Simulation summary

r2SCAN+rVV10 run on KP2SbSe6 (P2_1, No. 4) finished: magnetic moment = 0.00 Bohr magnetons per atom
r2SCAN+rVV10 run on Cr2FeTe4 (C2/m, No. 12) finished: magnetic moment = 1.37 Bohr magnetons per atom